Sr2YScPt4Zn2 (C222) / r2SCAN+rVV10 / E_f: -0.91 eV atom⁻¹
CsAuO (Cmcm) / MACE-MPA-0 (machine-learned potential) (remark: doubtful: it relaxed to a cell whose proportions differ from the given one's by over 8%) / E_f: -0.90 eV atom⁻¹
LaFeGa5 (P4/mmm) / r2SCAN+rVV10 (remark: not the ground state; doubtful) / E_f: -0.29 eV atom⁻¹
CsPbBiF6 (P312) / DFT-PBEsol / E_f: -2.44 eV atom⁻¹
Cs2CoS2F (P-3m1) / hybrid DFT (HSE06) / E_f: -1.28 eV atom⁻¹
CsLiSnBr6 (P312) / PBEsol+D3(BJ) / E_f: -1.40 eV atom⁻¹
YPdAgGe2 (I-4m2) / MACE-MPA-0 (machine-learned potential) / E_f: -0.58 eV atom⁻¹
Mg7HgO8 (R-3m) / DFT-PBEsol / E_f: -2.47 eV atom⁻¹
SiGe5Sb8 (Cc) / hybrid DFT (HSE06) / E_f: 0.23 eV atom⁻¹
Cs2Cd2SPo2 (C2/m) / TM (remark: doubtful: it includes the strain energy of another functional's geometry) / E_f: -0.74 eV atom⁻¹
TaNb3CN (Imm2) / OFR2 (remark: doubtful: it includes the strain energy of another functional's geometry) / E_f: -0.72 eV atom⁻¹
PSeBr (R3m) / rev-vdW-DF2 / E_f: -0.23 eV atom⁻¹